Computed values

gas-phase reaction TiF2Cl2 → TiFCl2 + F / r2SCAN-D4//PBE0-D3(BJ) / enthalpy of bond dissociation at 298 K: 565.6 kJ/mol
the gas-phase reaction NbF4(OiPr) → NbF4 + OiPr / PBE0-D3(BJ) (remark: not checked against measurements) / enthalpy of bond dissociation at 298 K: 378.0 kJ/mol / ΔS of reaction at T = 298 K and p = 1 bar: 170 J/(mol K)
gas-phase reaction Co(iPr-fmd)2 → Co(iPr-fmd) + iPr-fmd, iPr-fmd: N,N'-diisopropylformamidinato / r2SCAN-D4//PBE0-D3(BJ) (remark: not checked against measurements) / enthalpy of bond dissociation at 298 K: 388.7 kJ/mol
gas-phase reaction BH2(NHtBu) → BH2 + NHtBu / r2SCAN-D4//PBE0-D3(BJ) (remark: not checked against measurements) / enthalpy of bond dissociation at 298 K: 544.1 kJ/mol
the gas-phase reaction InMe2(SiMe3) → InMe2 + SiMe3 / CCSD(T)//PBE0-D3(BJ) (remark: not checked against measurements) / enthalpy of bond dissociation at 298 K: 257.9 kJ/mol
gas-phase reaction Cu(hfac) → Cu + hfac, hfac: hexafluoroacetylacetonato / PBE0-D3(BJ) (remark: not checked against measurements) / enthalpy of bond dissociation at 298 K: 353.4 kJ/mol / ΔS of reaction at T = 298 K and p = 1 bar: 153 J/(mol K)
gas-phase reaction SeCl(SMe) → SeCl + SMe / PBE0-D3(BJ) (remark: not checked against measurements) / enthalpy of bond dissociation at 298 K: 241.8 kJ/mol / ΔS of reaction at T = 298 K and p = 1 bar: 142 J/(mol K)
the gas-phase reaction TaCl4(Me-amd) → TaCl4 + Me-amd, Me-amd: N,N'-dimethylacetamidinato / ωB97M-V//PBE0-D3(BJ) (remark: not checked against measurements; unsure, as CCSD(T) disagrees) / enthalpy of bond dissociation at 298 K: 375.0 kJ/mol / ΔG (298 K, 1 bar): 319 kJ/mol / ΔG (500 K, 1 bar): 279 kJ/mol / ΔG (700 K, 1 bar): 239 kJ/mol
gas-phase reaction Ti(SiH3)Cl3 → Ti(SiH3)Cl2 + Cl / CCSD(T)//PBE0-D3(BJ) / enthalpy of bond dissociation at 298 K: 424.4 kJ/mol
gas-phase reaction Mo(OEt)6 → Mo(OEt)5 + OEt / PBE0-D3(BJ) (remark: not checked against measurements) / enthalpy of bond dissociation at 298 K: 202.0 kJ/mol / ΔS of reaction at T = 298 K and p = 1 bar: 222 J/(mol K)
gas-phase reaction MoF2(OH)3 → MoF2(OH)2 + OH / ωB97M-V//PBE0-D3(BJ) (remark: not checked against measurements) / enthalpy of bond dissociation at 298 K: 329.9 kJ/mol / ΔG (298 K, 1 bar): 279 kJ/mol / ΔG (500 K, 1 bar): 245 kJ/mol / ΔG (700 K, 1 bar): 211 kJ/mol
gas-phase reaction Rh(EtCp)(cod) → Rh(EtCp) + cod, cod: 1,5-cyclooctadiene / ωB97M-V//PBE0-D3(BJ) (remark: not checked against measurements; unsure, as CCSD(T) disagrees) / enthalpy of bond dissociation at 298 K: 340.0 kJ/mol / ΔG (298 K, 1 bar): 270 kJ/mol / ΔG (500 K, 1 bar): 222 kJ/mol / ΔG (700 K, 1 bar): 174 kJ/mol